First-principles data

DFT-PBEsol gives the band of the Si-O stretch of OH bonded to Si (mixed with the bend of OH bonded to Si; motion of the slab's own bonds; the lower in wavenumber of 2 such; 3 modes per cell) at the reacting site before the step O-SiMe3* + [AlMe2(OiPr)]2 → O-Al2Me3(OiPr)2* + SiMe4 (earlier: SiMe3(NMe2) binds at O-H and loses NMe2 as HNMe2) on α-cristobalite SiO2(101) slab bearing 4.9 single silanols (≡Si-OH) per square nanometer of surface (simulation cell of 1.6 nm²) (remark: not checked against measurements; rough, from few k-points) an infrared intensity (per cell, summed over both in-plane directions) of 320 km/mol.
ωB97M-V//ωB97X-D3(BJ) predicts that the gas-phase dissociative electron attachment e⁻ + ScEt2(OH) → ScEt(OH)⁻ + C2H5 (remark: not checked against measurements) has a thermochemical threshold energy at 0 K of 2.13 eV.
rev-vdW-DF2 gives H in place of one Si atom 3.8 Å below the Co/Si-terminated CoSi2(110) surface (remark: this method missed its lab check on pure metals) a substitution energy (H taken from gaseous ½ H2, Si returned to solid Si) of 2.03 eV.
RPBE//rev-vdW-DF2 gives bond scission in Al(CH3)3* to give Al(CH3)2* and CH3* on Al-terminated Al3Ta(110) with a pre-existing Cl adlayer of 8.6 atoms per nm² (A = 1.4 nm²) (remark: the layer has a lower arrangement that the search missed; the surface itself rearranges; counts from the reactant's rearranged layer; the top may be too high, as its layer is in a higher form than the reactant's; may include a further rebuilding of the surface; the clean surface was searched harder than the layer; only an estimate, as no saddle converged; it binds differently on the clean surface; the clean surface's value is doubtful) an energy of the transition state less that on the clean surface, both relative to the gas of 1.26 eV.
DFT-PBEsol gives wurtzite-type ZnO containing Y at 12.5% of cation sites and charge-balancing cation vacancies at 6.25% of cation sites (zero external stress, random alloy modelled by one Zn39Y6O48 SQS, no domain walls) (remark: not checked against measurements) a piezoelectric constant e33 of 1.50 C/m², a piezoelectric constant e31 of -0.28 C/m², a piezoelectric constant e15 of -0.37 C/m² and a piezoelectric constant e31,f of a clamped film of -0.98 C/m².
HSE06-D3(BJ)//r2SCAN+rVV10 predicts that the etch reaction CrF3(s) + 3 Hacac(g) → Cr(acac)3(g) + 3 HF(g) of bulk CrF3 (R-3c) (remark: only r2SCAN+rVV10 has a lab check's verdict) has an overall reaction energy per atom removed of 1.12 eV.
DFT-HSE06 gives near-interface C_O plus H in an a-Al2O3/a-InGaZn4O7 stack (0.3 Å into the a-Al2O3 from interface 1) (remark: one site in one model; one charge is only metastable; includes a wider rearrangement of the stack; this method missed its lab check) a transition level above valence band of amorphous InGaZn4O7 (+3/+2) of 3.26 eV.
r2SCAN+rVV10 gives a shorted capacitor of wurtzite Al0.67Sc0.33N (0001) between W(110) electrodes (8 cation planes thick, ordered alloy with zigzag chains of the rarer cation, bcc W strained to fit the film, abrupt single-domain model, with 1 N added for each outermost cation at its top interface, polarized away from the top interface, at the interface that the polarization points toward) (remark: not checked against measurements; an electrode reconstructed) a distance from the film's outermost cations to the electrode's first plane of 2.61 Å, a buckling of the electrode's first plane of 0.43 Å, a Bader charge of the nearer half of the electrode of -3.48 e/nm², a mean Bader charge of the film's outermost N of -2.21 e and a greatest height of the film's N beyond its outermost cations of -0.22 Å.
DFT-HSE06 gives S migration by the interstitial mechanism in rutile SnO2 (P42/mnm) (path: the lowest for long-range travel along one line, charge +2) (remark: a rival form or path lies close; not checked against measurements) a lowest principal value of the saddle's elastic dipole less the ground state's orientation average (positive if it expands the crystal) of -16.2 eV, a middle principal value of the saddle's elastic dipole less the ground state's orientation average (positive if it expands the crystal) of -6.3 eV and a highest principal value of the saddle's elastic dipole less the ground state's orientation average (positive if it expands the crystal) of 3.8 eV.
HSE06 on r2SCAN+rVV10 geometries gives monoclinic Hf0.5Zr0.5O2 (P21/c) (polar-phase (011) in-plane lattice, ε∥ = -1%, this phase in its lowest-energy epitaxial orientation, single quasirandom Hf16Zr16O64 supercell) (remark: not checked against measurements) a highest filled level relative to the polar Pca21 film's (aligned at the anions) of -0.09 eV and a lowest empty level relative to the polar Pca21 film's (aligned at the anions) of -0.18 eV.
HSE06-D3(BJ)//r2SCAN+rVV10 gives the reaction O-H* + Ti(NMe2)4 → O-Ti(NMe2)3* + HNMe2 (first ligand exchange) on GaN(0001) with three quarters of the topmost Ga atoms bearing OH and the remaining quarter bearing H2O (surface supercell of 1.05 nm²) (remark: r2SCAN+rVV10 missed its lab check on barriers; a higher saddle may lie on the way; other bonds change too; the polar slab has an unscreened field; the saddle covers only a later part of the step; the saddle covers only part of the step; the saddle may be that of another motion) a reverse barrier (from the adsorbed products) of 0.42 eV.
PBEsol ΔSCF on HSE06 geometries predicts that an added O atom (bonded to 2 Zn at 1.98 to 2.01 Å and 2 In at 2.13 to 2.29 Å; 0.8 Å into the amorphous In3GaZn2O8 from the interface) at interstitial O (charge -2; 0.8 Å into the amorphous In3GaZn2O8 from the interface) in a stack of a-HfO2 on a-In3GaZn2O8 (remark: atoms' shifts narrowly missed their lab check; one small model of the interface; includes a wider rearrangement of the stack) has a core-level O 1s binding-energy shift (relative to the mean line inside the amorphous In3GaZn2O8 without the defect) of -0.60 eV, an initial-state part of the O 1s shift (relative to the mean line inside the amorphous In3GaZn2O8 without the defect) of -0.41 eV and a final-state (screening) part of the O 1s shift (relative to the mean line inside the amorphous In3GaZn2O8 without the defect) of -0.19 eV.
LAK on r2SCAN geometries gives C-doped BP (F-43m, 6.7×10²⁰ cm⁻³, 1.56% of B sites substituted) (periodically doped with neutral impurities, r2SCAN cell parameters from before doping, excluding SOC) (remark: not checked against measurements) a shift on doping of the lowest level into which the conduction band edge splits of -0.107 eV, a spectral weight of the lowest level into which the conduction band edge splits of 79 %, a shift on doping of the second-lowest level into which the conduction band edge splits of 0.047 eV and a spectral weight of the second-lowest level into which the conduction band edge splits of 14 %.
RPBE//rev-vdW-DF2 predicts that TaBr5 on TaSi2(10-12) with Si termination and an Br precoverage of 6.5 per nm² (A = 1.53 nm²) (remark: the same calculation in rev-vdW-DF2 missed its lab check on clean surfaces; an adsorbed state may be short-lived; the clean surface was searched harder than the layer; it binds differently on the clean surface) has a change in adsorption energy from the clean surface (positive if weaker) of 0.75 eV.
r2SCAN+rVV10 predicts that antipolar orthorhombic (Pbca) HfO2 with Y on 6.25% of the cation sites and compensating vacancies on 1.56% of the O sites (clamped to the polar phase's (001) plane at -2% biaxial strain, in its own lowest orientation, one quasi-random Hf30Y2O63 cell) (remark: not checked against measurements) has a shortest edge of the pseudocubic cell of 4.934 Å, a middle edge of the pseudocubic cell of 5.140 Å and a longest edge of the pseudocubic cell of 5.249 Å.
DFT-r2SCAN gives borosilicate glass (4 B : 15 Si) with a single Rh interstitial (total charge 0, sample mean over the set of cells) (remark: the glass is a bond-switching model) a Bader charge of Rh (at the start of migration) of 0.22 e, a net spin moment (at the start of migration) of 1 μB, a distance from Rh to its nearest atom (at the start of migration) of 2.10 Å and a strain energy of the glass (at the start of migration) of 1.04 eV.
DFT-HSE06 predicts that an added Sn atom (bonded to 6 O at 1.98 to 2.21 Å; 2.7 Å into the amorphous InGaZnO4 from the interface) at Sn on Ga's site with added H (charge +2; 2.0 Å into the amorphous InGaZnO4 from the interface) in a stack of a-Al2O3 on a-InGaZnO4 (remark: one small model of the interface; includes a wider rearrangement of the stack) has an intrinsic-atomic-orbital (IAO) charge of Sn (ground state) of 1.72 e.
RPBE + harmonic transition-state theory on rescaled rev-vdW-DF2 geometries and vibrations gives out-diffusion of N at Si-terminated C49-TiSi2(021) (axes a < c < b, the most weakly bound atom of an adsorbed layer of 9.8 N atoms/nm² (8 per cell), with the others left on the surface, from its most stable site up to 2.37 Å deep to that on the surface) (remark: not checked against measurements; the real surface would probably be partly covered by its own adatoms; the layer reconstructs the surface, and other reconstructions may be lower; a whole plane shifted sideways, so it may depend on the slab's size; a lower route may have been missed; the highest saddle may be that of a move along the surface; rough, as the saddle is mainly a motion of other atoms) a log10 of the rate constant in s⁻¹ (200 °C) of 5.8, a log10 of the rate constant in s⁻¹ (300 °C) of 7.1 and a log10 of the rate constant in s⁻¹ (400 °C) of 8.0.
HSE06 on r2SCAN geometries gives an O atom (bonded to 2 Ga and 1 Zn; 3.42 Å from the defect) at an O vacancy (charge +2; the missing O was bonded to 2 Ga and 1 Zn; nearest metals Ga at 2.7 Å, Ga at 3.2 Å, Ga at 3.3 Å, Zn at 3.4 Å and Ga at 3.5 Å) in amorphous Ga-Zn oxide (Ga:Zn = 1:1) (remark: such values missed their lab check; a learned potential made the glass; includes a lasting rearrangement of the glass) a quadrupole coupling C_Q of ¹⁷O of 4.18 MHz.
RPBE on rescaled r2SCAN geometries gives Cu2Al3 (P-3m1) (remark: not checked against measurements) a bulk ballistic conductance per area at 300 K (along [11-20]) of 0.608 ×10¹⁵ S/m².
G0W0@ωB97X-D3(BJ)//ωB97X-D3(BJ) gives gaseous In(PH3) (name: (phosphine)indium) (remark: not checked against measurements) a binding energy of occupied level 7 (counted from the highest, with levels of like energy grouped) of 21.4 eV and a binding energy of occupied level 8 (counted from the highest, with levels of like energy grouped) of 23.5 eV.
RPBE//rev-vdW-DF2 gives the surface reaction (CH3)3CNH2* → CH3C(CH2)(CH3)NH2* + H* on the (111) face of rhodium at an initial methylcyclopentadienyl (MeCp) coverage of 1.9 nm⁻² (A = 1.57 nm²) (remark: the clean surface's cell may differ in width) an energy of the transition state less that on the clean surface, both relative to the gas of 0.72 eV.
DFT-r2SCAN gives Zr on Sc's site next to interstitial H in cubic Sc2O3 (Ia-3) (charge 0, C1 symmetry, local vibrational mode: the 3rd highest of 3) a harmonic wavenumber of 887 cm-1 and a harmonic wavenumber (80-site cell, one k-point) of 859 cm-1.
r2SCAN with half a core hole gives an O atom (neighbours Ga at 1.86 Å (which has 5 O), Ga at 1.88 Å (5 O), Zn at 2.10 Å (4 O), In at 2.14 Å (6 O)) in amorphous In-Ga-Zn oxide (In:Ga:Zn = 2:1:1) (defect-free, quenched sample 8, 1 eV broadening, energy scale calibrated to ZnO's measured peak) (remark: such values missed their lab check; a learned potential made the glass) an onset of the O K-edge absorption (where the cross-section reaches 0.25 Mb) of 533.10 eV, a centroid of the O K-edge absorption (over 528 to 548 eV) of 539.37 eV and a peak energy of the O K-edge absorption (the only peak) of 538.6 eV.